First-principles data

crystal, system, theory, remark, "lower-bound log₁₀ uptake-rate ratio, oxidised Cu/SiOCH, at 150 °C", "upper limit of lg(R_Cu,ox/R_SiOCH) at T = 150 °C"
"Cu2O(100) with 5.6 bridging OH per nm² (a model of copper's native oxide) versus methylated amorphous SiO2 (a model of SiOCH), with 2.8 Si-CH3 and 1.4 OH per nm²", "initial uptake of bis(ethylcyclopentadienyl)ruthenium after the inhibitor aniline (100 Pa; a full layer wherever it stays), precursor at 10 Pa", transition-state theory on r2SCAN+rVV10 (no better than guessing on published processes), "this method missed its lab check on sticking probabilities; first steps on ideal surfaces, not a film's selectivity; one patch of a glass that a learned potential made; the limits are for a further step that takes 1 s or no time; the slab may have a lower form; this approach missed its lab check on selectivity; uptake on SiOCH is rough; uptake on oxidised Cu is rough", -20.0, -16.1